1. PdAg (P4/mmm, No. 123), keeping the PdZn lattice: r2SCAN (remark: doubtful) density of states within about 0.2 eV of the Fermi level 0.400 states/eV per atom
2. TiTaCu₂ (Fm3̄m, No. 225): r2SCAN density of states within about 0.2 eV of the Fermi level 1.120 states/eV per atom, mean Fermi velocity 2.128 10⁵ m/s, Drude plasma energy (mean over directions) 3.641 eV, resistivity times mean free path, ρλ (mean over directions) 10.64 10⁻¹⁶ Ω m²
3. YAs (Fm-3m), on the lattice of YSb: PBE density of states within about 0.2 eV of the Fermi level 0.085 states/eV per atom
4. B2 YAu: PBE density of states within about 0.2 eV of the Fermi level 0.589 states/eV per atom, mean Fermi velocity 6.124 10⁵ m/s
5. HfZr₂C₃ (P3̄m1, No. 164): AM05 density of states within about 0.2 eV of the Fermi level 0.147 states/eV per atom
6. antiperovskite La₃InN: LDA density of states within about 0.2 eV of the Fermi level 0.510 states/eV per atom
7. NbRuRhAl (P4mm, No. 99): r²SCAN+SOC density of states within about 0.2 eV of the Fermi level 0.597 states/eV per atom, mean Fermi velocity 4.203 10⁵ m/s
8. Sb₃AlP₄ (P4̄m2, No. 115): r2SCAN density of states within about 0.2 eV of the Fermi level 0.318 states/eV per atom
9. beta-Sn (I4₁/amd, No. 141), (001) in-plane biaxial strain of +0.8%: PBEsol density of states within about 0.2 eV of the Fermi level 0.474 states/eV per atom, mean Fermi velocity 12.96 10⁵ m/s, Drude plasma energy (mean over directions) 9.148 eV, Drude plasma energy (in the basal plane) 9.415 eV, Drude plasma energy (along c) 8.591 eV, resistivity times mean free path, ρλ (mean over directions) 8.207 10⁻¹⁶ Ω m²
10. ZrCu₂Zn (Fm3̄m, No. 225): LDA density of states within about 0.2 eV of the Fermi level 0.311 states/eV per atom, mean Fermi velocity 5.682 10⁵ m/s
11. K (Im-3m), -1% uniaxial strain along [110]: LDA density of states within about 0.2 eV of the Fermi level 0.662 states/eV per atom, mean Fermi velocity 8.675 10⁵ m/s, Drude plasma energy (mean over directions) 4.700 eV, resistivity times mean free path, ρλ (mean over directions) 19.16 10⁻¹⁶ Ω m², energy relative to the unstrained cell 0.055 meV/atom, uniaxial stress, positive in tension -0.054 GPa [measured: unstrained K (bcc, Im-3m): plasma energy = 3.72 eV (optical)]
12. WSiC2 (P3m1): r2SCAN density of states within about 0.2 eV of the Fermi level 0.253 states/eV per atom, mean Fermi velocity 4.816 10⁵ m/s, shear modulus (Hill average) 120.4 GPa, Young's modulus (Hill average) 308.6 GPa, elastic constant C11 426.4 GPa, elastic constant C12 134.9 GPa
13. LuAu2 (I4/mmm): r2SCAN density of states within about 0.2 eV of the Fermi level 0.307 states/eV per atom, mean Fermi velocity 7.547 10⁵ m/s, Drude plasma energy (mean over directions) 5.216 eV, Drude plasma energy (in the basal plane) 5.181 eV, Drude plasma energy (along c) 5.285 eV, resistivity times mean free path, ρλ (mean over directions) 15.63 10⁻¹⁶ Ω m²
14. Al₂Cu (P3̄m1, No. 164): SCAN density of states within about 0.2 eV of the Fermi level 0.255 states/eV per atom, mean Fermi velocity 9.695 10⁵ m/s
15. Heusler ZrNi₂Sn: LDA density of states within about 0.2 eV of the Fermi level 0.549 states/eV per atom, mean Fermi velocity 3.901 10⁵ m/s
16. Ta2RuCu (I4/mmm): AM05 density of states within about 0.2 eV of the Fermi level 0.706 states/eV per atom, mean Fermi velocity 4.764 10⁵ m/s
17. NiCu₂Hg (P4/mmm, No. 123): MS2 density of states within about 0.2 eV of the Fermi level 0.296 states/eV per atom, mean Fermi velocity 5.949 10⁵ m/s
18. Mo3ZrN4 (P-6m2): PBEsol density of states within about 0.2 eV of the Fermi level 0.437 states/eV per atom, shear modulus (Hill average) 136.3 GPa, Young's modulus (Hill average) 359.8 GPa, elastic constant C12 230.0 GPa, elastic constant C13 222.8 GPa, elastic constant C33 545.1 GPa
19. TiTaW2 (P4/mmm): PBE+rVV10L density of states within about 0.2 eV of the Fermi level 1.232 states/eV per atom, mean Fermi velocity 4.761 10⁵ m/s
20. HfWCN (P3m1, No. 156): PBEsol density of states within about 0.2 eV of the Fermi level 0.365 states/eV per atom, mean Fermi velocity 3.661 10⁵ m/s, shear modulus (Hill average) 195.3 GPa, Young's modulus (Hill average) 484.3 GPa, elastic constant C11 564.7 GPa, elastic constant C12 201.9 GPa
21. Pt2CuAl (P4/mmm): rSCAN density of states within about 0.2 eV of the Fermi level 0.188 states/eV per atom, mean Fermi velocity 6.761 10⁵ m/s
22. B19 WIr (Pmma): PBE density of states within about 0.2 eV of the Fermi level 0.627 states/eV per atom, mean Fermi velocity 5.697 10⁵ m/s
23. Ag₂H (P3̄m1, No. 164): RPBE density of states within about 0.2 eV of the Fermi level 0.134 states/eV per atom
24. hcp Cd (P63/mmc): PBE density of states within about 0.2 eV of the Fermi level 0.339 states/eV per atom, mean Fermi velocity 11.35 10⁵ m/s